| compound | symmetry | system | theory | remark | E_f [eV atom⁻¹] |
|---|---|---|---|---|---|
| cobalt ditelluride | - | two-dimensional structure | rev-vdW-DF2 | - | -0.06 |
| AlInGa2N2As2 | Pmm2, #25 | 1 + 1 superlattice | PBE | - | -0.15 |
| Be4IBr6Cl | Pm, #6 | 1 + 1 superlattice | r²SCAN+D3(BJ) | - | -1.30 |
| Ti2NbVCr2N6 | P3m1 | 1 + 1 superlattice | PBEsol | - | -1.22 |
| anti-Ruddlesden–Popper Ca4As2O | - | - | MACE-MPA-0 (machine-learned potential) | - | -1.76 |
| Li2CuHgSb2 | P3m1, #156 | 3 + 3 superlattice | SevenNet-0 (machine-learned potential) | - | -0.28 |
| Pb2Sn2TeSSe2 | P4/mmm, #123 | 3 + 3 superlattice | PBEsol | - | -0.42 |
| Hf4CN | I-4m2, #119 | - | PET-OMAD-S (machine-learned potential) | - | -1.03 |
| ZnAlPS | R3m, #160 | - | SevenNet-l3i5 (machine-learned potential) | - | -0.74 |
| In3GaTeSeS2 | P3m1, #156 | 3 + 3 superlattice | optB86b-vdW | doubtful: it includes the strain energy of another functional's geometry | -0.48 |
| Fe2Co3Ni3 | P-4m2, #115 | - | PET-OMat-S (machine-learned potential) | - | -0.04 |
| AlInGa2Sb4 | P-4m2 | 1 + 1 superlattice | revPBE+D3(BJ) | doubtful: it includes the strain energy of another functional's geometry | -0.03 |
| Mg3SbAs | P2/c, #13 | 2 + 2 superlattice | PBEsol | - | -0.48 |
| InGa3As2P2 | Pm, #6 | - | PBE | doubtful: it includes the strain energy of another functional's geometry | -0.31 |
| HfZrSSeTe2 | P3m1, #156 | 1 + 1 superlattice | PBE+D3(BJ) | - | -1.17 |
| Ag2CuAuPd2Sn2 | Pm, #6 | 2 + 2 superlattice | AM05 | - | -0.19 |
| GaCBr | - | two-dimensional structure | r²SCAN+D3(BJ) | doubtful: it includes the strain energy of another functional's geometry | -0.07 |
| Zn6SSe5 | Cm, #8 | - | PBE | - | -0.72 |
| W6ReMo | P2/m, #10 | 2 + 2 superlattice | revPBE | doubtful: it includes the strain energy of another functional's geometry | 0.05 |
| tantalum disulphide | - | two-dimensional structure | PET-OMat-S (machine-learned potential) | doubtful: it includes the strain energy of another functional's geometry | -1.04 |
| Nb4AsP3 | Cm, #8 | - | SCAN | doubtful: it includes the strain energy of another functional's geometry | -1.00 |
| ZrSnS3Te | P1, #1 | 1 + 1 superlattice | r²SCAN | - | -0.78 |
| Ta2W2GeSi7 | Imm2, #44 | 1 + 1 superlattice | SevenNet-l3i5 (machine-learned potential) | - | -0.30 |
| Ta2ZrNbSi3Ge | Pm, #6 | 2 + 2 superlattice | MACE-MPA-0 (machine-learned potential) | - | -0.36 |